Calculations on V2MoO8 (Cmm2, No. 35) ((001)-plane biaxial strain: +2%, cell clamped out of plane) with r²SCAN yield a lowest optical phonon at the zone centre (negative if imaginary) of -189.9 cm⁻¹, a mean electronic relative permittivity of 5.759 and a long-wavelength refractive index (mean over directions) of 2.400.